[r2SCAN] Ti3W3C5 (Cm), V substituting for Ti (site 1 of 2), 1 in 9 (remark: doubtful: it includes the strain energy of another functional's geometry): substitution energy E_sub = 1.25 eV
[MACE-MPA-0 (machine-learned potential)] HfTiSe2Te2 (P2/m), bromine-on-selenium substitution (BrSe), on 1 of 8 sublattice sites (remark: doubtful: it includes the strain energy of another functional's geometry): substitution energy E_sub = -0.30 eV
[MACE-MPA-0+D3(BJ) (machine-learned potential)] ZnS (R3m), As substituting for S (site 1 of 3), 1 in 12: substitution energy E_sub = 2.31 eV
[PBEsol] Sc3AlN4 (Cmmm), C substituting for N (next to 1 Al and 5 Sc), 1 in 16: substitution energy E_sub = 4.20 eV